Simulation summary

Na2Zn2Ti2O7 [P1]; r2SCAN+U; ΔE_f: -2.5 eV/atom
La2I2Br [R-3m, rhombohedral]; r2SCAN+rVV10; ΔE_f: -1.6 eV/atom
Rb2NiO3 [P-1]; r2SCAN+U; ΔE_f: -1.2 eV/atom
Cs2CdCrCl6 [P4/mmm, tetragonal]; r2SCAN+rVV10; ΔE_f: -1.9 eV/atom
K2MnAuF8 [C2/m, monoclinic]; r2SCAN+U+rVV10; ΔE_f: -2.4 eV/atom
OsSi2AsP3 [Cmc21, orthorhombic]; DFT (r2SCAN); ΔE_f: -0.3 eV/atom
Cs2GeCl6 [Fm-3m, cubic]; r2SCAN+rVV10; ΔE_f: -1.7 eV/atom; vs measured: formation enthalpy = -1451 kJ/mol, or -1.671 eV/atom (single crystal, 298 K)
(NO2)IrF6 [P2/m]; r2SCAN+rVV10; ΔE_f: -1.3 eV/atom